{"compound": "rhombohedral copper indium telluride (CuInTe2)", "space_group": "#160", "method": "r²SCAN+rVV10", "average volume of copper atoms by Bader partitioning [Å^3]": 17.5, "average volume of indium atoms by Bader partitioning [Å^3]": 24.7, "average volume of tellurium atoms by Bader partitioning [Å^3]": 38.4}
{"compound": "Sr8Bi5Te", "space_group": "I-4", "method": "r²SCAN+rVV10", "average volume of strontium atoms by Bader partitioning [Å^3]": 22.0, "average volume of bismuth atoms by Bader partitioning [Å^3]": 56.7, "average volume of tellurium atoms by Bader partitioning [Å^3]": 52.6}
{"compound": "K2VI4Br2", "space_group": "C2/m", "method": "r²SCAN+U+rVV10", "average volume of potassium atoms by Bader partitioning [Å^3]": 23.2, "average volume of vanadium atoms by Bader partitioning [Å^3]": 10.3, "average volume of iodine atoms by Bader partitioning [Å^3]": 46.6, "average volume of bromine atoms by Bader partitioning [Å^3]": 35.2}
{"compound": "tetragonal intermetallic V2CuAl", "space_group": "#139", "method": "DFT (r2SCAN)", "average volume of vanadium atoms by Bader partitioning [Å^3]": 12.2, "average volume of copper atoms by Bader partitioning [Å^3]": 17.5, "average volume of aluminum atoms by Bader partitioning [Å^3]": 11.8}
{"compound": "monoclinic silver cobalt chloride (Ag2CoCl6)", "space_group": "#14", "method": "r²SCAN+U", "average volume of silver atoms by Bader partitioning [Å^3]": 17.1, "average volume of cobalt atoms by Bader partitioning [Å^3]": 10.9, "average volume of chlorine atoms by Bader partitioning [Å^3]": 27.9}
{"compound": "BaSrSb", "space_group": "F-43m", "method": "r²SCAN+rVV10", "average volume of barium atoms by Bader partitioning [Å^3]": 34.5, "average volume of strontium atoms by Bader partitioning [Å^3]": 26.3, "average volume of antimony atoms by Bader partitioning [Å^3]": 67.5}
{"compound": "C22H20CdN6O10", "space_group": "P-1", "method": "r²SCAN+rVV10", "average volume of cadmium atoms by Bader partitioning [Å^3]": 15.7, "average volume of carbon atoms by Bader partitioning [Å^3]": 8.8, "average volume of oxygen atoms by Bader partitioning [Å^3]": 17.3, "average volume of nitrogen atoms by Bader partitioning [Å^3]": 14.0, "average volume of hydrogen atoms by Bader partitioning [Å^3]": 4.4}
{"compound": "orthorhombic intermetallic Tb11Pd4In9", "space_group": "#65", "method": "DFT (r2SCAN)", "average volume of terbium atoms by Bader partitioning [Å^3]": 19.2, "average volume of palladium atoms by Bader partitioning [Å^3]": 25.0, "average volume of indium atoms by Bader partitioning [Å^3]": 31.0}